With r2SCAN, we obtain for Ag3SnTe3 in No. 148 a mean atomic volume of 28 A^3/atom.
Calculations on Hf2C in No. 164 with r2SCAN yield a mean atomic volume of 16 A^3/atom.
Calculations on MgNiAl3 in No. 11 with r2SCAN yield a mean atomic volume of 16 A^3/atom.
Calculations on MgPd8 in No. 139 with r2SCAN yield a mean atomic volume of 15 A^3/atom.